1. MoBr2F (Pmmn): r2SCAN+rVV10 largest site-resolved magnetic moment 1.09 μ_B, μ0M 0.24 T
2. EuAu6Si3 (Cmmm): r2SCAN largest site-resolved magnetic moment 6.76 μ_B, μ0M 0.00 T, magnitude of the spin polarization at the Fermi level 0.0 %, energy of the lowest non-ferromagnetic order relative to the ferromagnetic state -5 meV per magnetic atom
3. Ba2SnTcO6 (P4/mmm): HSE06 largest site-resolved magnetic moment 1.67 μ_B, μ0M 0.00 T, energy of the lowest non-ferromagnetic order relative to the ferromagnetic state -218 meV per magnetic atom
4. LiMg3Mn2Te6 (P1): r2SCAN largest site-resolved magnetic moment 4.29 μ_B, μ0M 0.27 T, magnitude of the spin polarization at the Fermi level 100 %, energy of the lowest non-ferromagnetic order relative to the ferromagnetic state 31 meV per magnetic atom
5. LaMn2N2 (I4/mmm): r2SCAN largest site-resolved magnetic moment 3.08 μ_B, μ0M 0.00 T, magnitude of the spin polarization at the Fermi level 0.0 %, energy of the lowest non-ferromagnetic order relative to the ferromagnetic state -361.4 meV per magnetic atom
6. ScTiGa2 (Fm-3m): r2SCAN largest site-resolved magnetic moment 1.09 μ_B, μ0M 0.00 T, magnitude of the spin polarization at the Fermi level 0.0 %, energy of the lowest non-ferromagnetic order relative to the ferromagnetic state -29 meV per magnetic atom
7. CsCl-type LaHg (Pm-3m): r2SCAN largest site-resolved magnetic moment 0.19 μ_B, μ0M 0.08 T, magnitude of the spin polarization at the Fermi level 41 %, energy of the lowest non-ferromagnetic order relative to the ferromagnetic state 18 meV per magnetic atom
8. TiNiAl (P63/mmc): r2SCAN (remark: the magnetic order is undecided) largest site-resolved magnetic moment 0.52 μ_B, μ0M 0.00 T, magnitude of the spin polarization at the Fermi level 0.0 %, energy of the lowest non-ferromagnetic order relative to the ferromagnetic state -2 meV per magnetic atom